DFT results

Calculations on the reaction AlCpI* → AlI* + (Cp)* on Al-terminated θ-CuAl2(001) with harmonic transition-state theory on r²SCAN+rVV10//rev-vdW-DF2 (remark: the same calculation in rev-vdW-DF2 missed its lab check on barriers) yield a log10 of the forward rate coefficient in s⁻¹ at 200 °C of 9.4, a log10 of the forward rate coefficient in s⁻¹ at 300 °C of 9.6, a log10 of the forward rate coefficient in s⁻¹ at 400 °C of 9.7 and a log10(k_rev/s⁻¹) at 300 °C, per site at unit coverages of 9.8.